First-principles data

intermetallic TaRu5 [P-62m, #189] by HSE06 → average volume per atom 14 Å³/atom
sodium yttrium oxide (Na3YO3) [Pm-3m, #221] by r²SCAN → average volume per atom 14 Å³/atom